r²SCAN+U predicts that K3PuB2O6 (space group C2/m, No. 12) has a cell volume per atom of 15.3 Å³ per atom.
r²SCAN+rVV10 gives OsNdCeI (space group R3m, No. 160) a cell volume per atom of 29.1 Å³ per atom.
r2SCAN meta-GGA predicts that Ga4Zr2Y (space group I4/mmm, No. 139) has a cell volume per atom of 19.9 Å³ per atom.
r2SCAN meta-GGA predicts that Y3BaF11 (space group P-1, No. 2) has a cell volume per atom of 13.5 Å³ per atom.
r²SCAN+U gives PuCa3O6 (space group R-3, No. 148) a cell volume per atom of 15.0 Å³ per atom.
r2SCAN meta-GGA gives HfTi2Ru (space group P4/mmm) a cell volume per atom of 16.9 Å³ per atom.
r2SCAN meta-GGA predicts that NiCaSi (space group P21/c, No. 14) has a cell volume per atom of 18.5 Å³ per atom.
r²SCAN+rVV10 gives C27H24FeN2 (space group P1, No. 1) a cell volume per atom of 9.1 Å³ per atom.
r2SCAN meta-GGA predicts that Ir3Zr2Ge (space group R-3m, No. 166) has a cell volume per atom of 16.6 Å³ per atom.
r²SCAN+rVV10 predicts that GdKCs2At6 (space group Fm-3m, No. 225) has a cell volume per atom of 53.4 Å³ per atom.
r2SCAN meta-GGA gives ScCuLa2S5 (space group Cmc21, No. 36) a cell volume per atom of 21.2 Å³ per atom.
r2SCAN meta-GGA predicts that TiNa3CsO4 (space group P-1, No. 2) has a cell volume per atom of 16.5 Å³ per atom.
r2SCAN meta-GGA gives VNbSi4 (space group P2, No. 3) a cell volume per atom of 13.6 Å³ per atom.
r²SCAN+rVV10 gives TaCoTe5 (space group Cmcm, No. 63) a cell volume per atom of 26.0 Å³ per atom.
r2SCAN meta-GGA gives YTiSi (space group P4/nmm) a cell volume per atom of 20.7 Å³ per atom.
r2SCAN meta-GGA predicts that Ga3AuPd4La2 (space group P-4m2, No. 115) has a cell volume per atom of 19.9 Å³ per atom.